transition-state theory on rev-vdW-DF2//r²SCAN+rVV10 gives the reaction [C7H5O2]* + HfCl4 → Cl* + [C7H5O2]HfCl3* at a full inhibitor layer of benzoic acid (bound by PhCOOH + OH* → C7H5O2* + H2O; 5.0 per nm²), less one molecule per cell, on amorphous HfO2 with 6.7 OH per 100 Å² of surface (1.19 nm² cell, gas at 10 Pa) (remark: not checked against measurements; an unconfirmed saddle; one patch of a glass that a learned potential made; with estimated vibrations) a log10 of the rate constant from the adsorbed state in s⁻¹ at 250 °C of 6.2.